Simulation summary

| Compound | Symmetry | System | Method | Maximum dynamically screened moment of a d shell in the paramagnetic state [μB] | Largest instantaneous d-electron local moment [μB] |
|---|---|---|---|---|---|
| MnRu2As | Fm-3m | Au substituting for Ru, 1 in 16 | PBEsol+DMFT | 3.626 | 3.766 |
| hexagonal Mn3N(11-20) | P-6m2 | slab thickness = 3.8 Å | PBEsol+DMFT | 3.828 | 3.925 |
| orthorhombic MoNbN2 | Pmma | - | PBEsol+DMFT | 0.109 | 1.654 |
| LiLa2MoO6 | P21/c | - | PBEsol+DMFT | 0.814 | 1.623 |